Calculated properties

Calculations on CdBa2AsP in Ima2 with MS-B86bl (remark: doubtful: it includes the strain energy of another functional's geometry) yield an enthalpy of mixing ΔH_mix from the Ibam end members Ba2CdAs2 and Ba2CdP2 of 2.261 meV atom⁻¹. With MS-B86bl, we obtain for ordered Ba2CdAs1.5P0.5 in Cm (remark: doubtful: it includes the strain energy of another functional's geometry) an enthalpy of mixing ΔH_mix from the Ibam end members Ba2CdAs2 and Ba2CdP2 of 1.338 meV atom⁻¹.